Simulation summary

rev-vdW-DF2 gives F-doped Mo(111) (one substitutional dopant, site 2.5 Å below the surface) (F relaxes off the site) (remark: a host atom moved far off its site; metastable, as a structure with a displaced host atom lies over 1 eV lower) a signed vertical distance of F above the clean slab's top atoms of -3.22 Å, a F off-centering distance of 1.07 Å, a shortest F–Mo distance of 2.10 Å, a Bader effective charge of F of -0.81 e and a max. host atom displacement of 1.24 Å.